Simulation summary

According to r²SCAN, Ti3Ag3S8 (space group R-3m) has a ratio of absorption cross-section to particle volume for a small sphere suspended in water at wavelengths of 400 to 700 nm of 18 μm²/μm³ and a ratio of absorption cross-section to particle volume for a small sphere suspended in water at wavelengths of 700 to 1350 nm of 6.5 μm²/μm³. At the r²SCAN+rVV10 level, Ag2BaSbAs (space group P4/nmm) shows an ε2 at 0.5 eV excluding the intraband (Drude) term of 44, an ε2 at 0.75 eV excluding the intraband (Drude) term of 33, an ε2 at 1 eV excluding the intraband (Drude) term of 15, an ε2 at 1.25 eV excluding the intraband (Drude) term of 6.9, an ε2 at 1.5 eV excluding the intraband (Drude) term of 5.5 and an ε2 at 2 eV excluding the intraband (Drude) term of 4.7. According to r²SCAN, BaScReO6 (space group P312) has a me* in the ab plane of 2.5 m₀ and an electron effective mass along c of 1.6 m₀. At the r²SCAN level, PaSrS3 (space group Pnma) shows a total magnetic moment per atom of 0.00 μB per atom. At the r²SCAN level, RuNi2La4 (space group I-42d) shows an elastic stiffness constant C11 of 80.4 GPa, an elastic stiffness constant C12 of 37.0 GPa, an elastic stiffness constant C13 of 37.1 GPa, an elastic stiffness constant C33 of 77.1 GPa, an elastic stiffness constant C44 of 6.5 GPa and an elastic stiffness constant C66 of 7.1 GPa. According to r²SCAN+U, Ag2CuCoO4 (space group P2/m) has a formation energy of -0.76 eV/atom. According to r²SCAN+U+rVV10, CrAg2Rb3Cl9 (space group P-3m1) has a total magnetic moment per atom of 0.27 μB per atom. At the r²SCAN+rVV10 level, PuSm3Cs3S8 (space group R-3m) shows a local magnetic moment on Pu excluding 4f moments of 4.01 μB.